| formula | space group | functional | remark | K0 [GPa] |
|---|---|---|---|---|
| ScAlSb2S6 | R3m | PET-OMAD-S+D3(BJ) (machine-learned potential) | doubtful: the cell is unstable against strain in DFT | 49 |
| Ti2Pt2Cu2InAl | P-4m2, no. 115 | MACE-MPA-0 (machine-learned potential) | - | 154 |
| CaLaYZn | I4/mmm, no. 139 | PBEsol | - | 33 |
| Ba2LuVO6 | Fm-3m | PET-OMAD-S (machine-learned potential) | - | 145 |
| Rb2Na4Ag2SO3 | Pm, no. 6 | HSE06 | - | 29 |
| CdSiF6 | R-3, no. 148 | PBEsol | - | 22 |
| In3Ga2B2Bi7 | R3m, no. 160 | PET-OMAD-S (machine-learned potential) | - | 42 |
| NiGaGe | P4/nmm, no. 129 | PBEsol | - | 115 |
| AlGa3C2O2 | Fmm2, no. 42 | PBEsol | - | 149 |
| KNbSe3 | R-3, no. 148 | PBEsol | - | 21 |
| Mg2CdHgSSe3 | Amm2, no. 38 | PBEsol | - | 51 |
| Ba4Se3Te | Pmmm | MACE-MPA-0 (machine-learned potential) | - | 36 |
| CaYPt4In2 | P-6m2, no. 187 | PET-OMat-S (machine-learned potential) | - | 95 |
| RuPtGa2 | P4/mmm | PBEsol | - | 215 |
| PdSn2 | Fm-3m, no. 225 | PET-OMAD-S (machine-learned potential) | - | 87 |
| Ta10MoW | P-1, no. 2 | PBEsol | - | 220 |
| Ta3TiN2 | P3m1 | PBEsol | - | 264 |
| Ba2ZnO2BrCl | Cm, no. 8 | HISS+SOC | - | 39 |
| V2ZnPd5 | I4/mmm, no. 139 | PBEsol | - | 190 |
| MgYZnGe2 | P3m1 | MACE-MPA-0 (machine-learned potential) | - | 68 |
| TiRuAl2 | P-6m2 | LDA | - | 155 |
| Ti2V3Cr | R-3m, no. 166 | PBEsol | - | 173 |
| PdAu4Sn | C2/m, no. 12 | SevenNet-l3i5 (machine-learned potential) | - | 113 |
| Sc2AsO2 | I4/mmm, no. 139 | HSE06 | - | 97 |